The reaction O-AlMe2* + H2 → O-AlHMe* + CH4 (co-reactant's ligand exchange; following O-H* + AlMe3 → O-AlMe2* + CH4; the grafted Al is bonded to one O and one OH of the surface) on α-cristobalite SiO2(101) with 4.9 single silanols per nm² (1.63 nm² cell) was studied in rev-vdW-DF2//r²SCAN+rVV10 (remark: not checked against measurements; includes a rearrangement after desorption), where its ΔE for desorption of the volatile product equals -0.47 eV.